compound	symmetry	system	method	remark	mean electron mass [m_e]
monoclinic aluminum orthoniobate	-	-0.8% uniaxial deformation along [010]	r2SCAN+rVV10	doubtful	1.36
zirconium tin sulfide ZrSn2S6	P-31m, trigonal	-	vdW-DF2	doubtful: the gap is so narrow that the bands may be inverted	0.50